Computed values

| formula | symmetry | case | functional | remark | ²⁹Si a_iso [MHz] | anisotropic ²⁹Si hyperfine constant b (A∥ = a + 2b) [MHz] |
|---|---|---|---|---|---|---|
| diamond cubic Si | Fd-3m | interstitial Re, charge 0, spin 1/2, about D2 symmetry, nucleus: Si with 4 Si at 2.35 to 2.36 Å, 4.5 Å from the atom with the most spin, mean of 4 alike, the higher in isotropic coupling's size of 2 such | PBEsol on HSE06 geometries | not a gapped ground state in this method; sensitive to the k-mesh; the isotropic part lacks core polarization | -17.1 | -0.36 |